Calculations on Y₄GePS₂ [P2/m, No. 10] with r2SCAN meta-GGA yield a closest Y–Ge contact distance of 2.81 Å, a closest Y–P contact distance of 2.81 Å and a closest Y–S contact distance of 2.85 Å.
Calculations on MnGa₂O₄ [Imma, No. 74] with r2SCAN+U yield a closest Ga–O contact distance of 1.86 Å and a closest Mn–O contact distance of 2.12 Å.
With r2SCAN+rVV10, we obtain for Ba7Fe6S14 [C2/c] a closest Fe–S contact distance of 2.23 Å and a closest Ba–S contact distance of 3.02 Å.
With r2SCAN+U+rVV10, we obtain for Cs₂NaCrBr₆ [P3̄m1, No. 164] a closest Cr–Br contact distance of 2.54 Å, a closest Na–Br contact distance of 2.83 Å and a closest Cs–Br contact distance of 3.75 Å.
Calculations on CuSb [P6₃/mmc, No. 194] with r2SCAN meta-GGA yield a nearest-neighbour Cu–Cu distance of 2.55 Å and a closest Cu–Sb contact distance of 2.73 Å.
With r2SCAN meta-GGA, we obtain for V₄AsPN₂ [P6̄m2, No. 187] a closest V–N contact distance of 2.02 Å, a closest V–P contact distance of 2.42 Å and a closest V–As contact distance of 2.60 Å.
With r2SCAN meta-GGA, we obtain for V₃GeC₂ [P6₃/mmc, No. 194] a closest V–C contact distance of 2.00 Å and a closest V–Ge contact distance of 2.64 Å.
With r2SCAN+rVV10, we obtain for Cs₂SnSb₂S₆ [P3̄, No. 147] a closest Sb–S contact distance of 2.44 Å, a closest Sn–S contact distance of 2.58 Å and a closest Cs–S contact distance of 3.57 Å.
With r2SCAN meta-GGA, we obtain for Ti₄IrAl [C2/m, No. 12] a closest Ti–Ir contact distance of 2.68 Å and a closest Ti–Al contact distance of 2.75 Å.
Calculations on Ba2HgF8 [Immm] with r2SCAN meta-GGA yield a closest Hg–F contact distance of 2.00 Å, a nearest-neighbour F–F distance of 2.56 Å and a closest Ba–F contact distance of 2.64 Å.
Calculations on ScPoAt [Pmmn, No. 59] with r2SCAN+rVV10 yield a closest Sc–At contact distance of 2.99 Å and a closest Sc–Po contact distance of 2.99 Å.
With r2SCAN+rVV10, we obtain for Yb(O2)F2 [C2/m] a nearest-neighbour O–O distance of 1.30 Å and a closest Yb–F contact distance of 2.26 Å.